Within HSE06, Al1 Ba2 La1 O5 (Pbcm, no. 57) is found to have a calculated band gap of 5.24 eV.
Ti2Si2Se (P4/nmm) was studied in r²SCAN, where its calculated band gap equals 0.00 eV.
Within r²SCAN, La7 O24 Sc8 Th1 (Pm, no. 6) is found to have a calculated band gap of 0.00 eV.
GaSbO4 (P-421m) was studied in r2SCAN+rVV10, where its calculated band gap equals 1.95 eV.